Calculated properties

MACE-MPA-0 (machine-learned potential) gives PbZn₂S₃ in P3̄m1, no. 164 a shear modulus (Hill average) of 23.47 GPa, a Young's modulus (Hill average) of 63.42 GPa, an elastic constant C11 of 90.79 GPa, an elastic constant C12 of 59.40 GPa, an elastic constant C13 of 52.84 GPa and an elastic constant C33 of 131.4 GPa.
MACE-MPA-0 (machine-learned potential) predicts that cubic TiBaO₃ has a bulk modulus of 172 GPa. Experiment gives it a bulk modulus of 200 GPa (cubic perovskite).